Computed values

tetragonal TaNbO5 in No. 107 by PW91 -> formation enthalpy -2.71 eV atom⁻¹
rhombohedral NaTiNBr in No. 160, +1.5% biaxial strain in the (0001) plane by PBEsol (remark: doubtful) -> average DOS within approximately ±0.2 eV of the Fermi level 0.338 states/eV per atom, spin polarisation near the Fermi level 68.99 %
rhombohedral ordered AlP0.375As0.625 in No. 160 by PET-MAD-S 1.6+D3(BJ) (machine-learned potential) -> lowest zone-centre optic mode frequency (negative when imaginary) 39.98 cm^-1
orthorhombic CuPH4 in No. 65, at 4 GPa by rev-vdW-DF2 -> N(EF) 0.145 states/eV per atom
orthorhombic ordered Na0.25Cs0.75H in No. 47 by LDA -> formation enthalpy -0.35 eV atom⁻¹
rock-salt YN in Fm-3m, +0.8% uniaxial strain along [110] by PBEsol -> elastic strain energy 0.792 meV per atom, σ (uniaxial, tension positive) 2.426 GPa
Pt2SSe2Te in P3m1 by LDA -> formation enthalpy -0.02 eV atom⁻¹
ZnIn2Te4 in I-4, +0.8% biaxial strain in the (001) plane by PET-MAD-S 1.6 (machine-learned potential) -> atomic volume 34.5 Å³/atom
CdHgSSe in P3m1 by PBE -> atomic volume 28.4 Å³/atom
hexagonal VN in No. 187, on the lattice of TaN by LDA -> N(EF) 0.148 states/eV per atom
InLiH2F2 in R3m by optB88-vdW -> calculated VBM–CBM gap 2.05 eV
tetragonal BaHfGe in No. 129 by LDA (remark: doubtful: it includes the strain energy of another functional's geometry) -> formation enthalpy -0.40 eV atom⁻¹